First-principles data

Compound, Space group, Case, Functional, Remark, Result
AgCuAl₂Se₄, I4̄, temperature: 300, Boltzmann equation in r2SCAN, -, "mean phonon thermal conductivity at 300 K calculated with the r2SCAN functional 1.7 W/(m K); minimum over directions of the lattice thermal conductivity κl at 300 K from r2SCAN Boltzmann transport 1.59 W/(m K); ratio of largest to smallest principal lattice thermal conductivity at 300 K from the phonon Boltzmann equation at the r²SCAN level 1.13; mean fractional phonon linewidth at T = 300 K from r²SCAN Boltzmann transport calculations 2.90 %; relative coherence contribution to the lattice thermal conductivity at 300 K (BTE, r2SCAN) 6.41 %"
MnTaO₄, P2/c, temperature: 300, Boltzmann equation in r2SCAN, without scattering by spins, mean phonon thermal conductivity at 300 K calculated with the r2SCAN functional 8.65 W/(m K); minimum over directions of the lattice thermal conductivity κl at 300 K from r2SCAN Boltzmann transport 7.30 W/(m K); ratio of largest to smallest principal lattice thermal conductivity at 300 K from the phonon Boltzmann equation at the r²SCAN level 1.45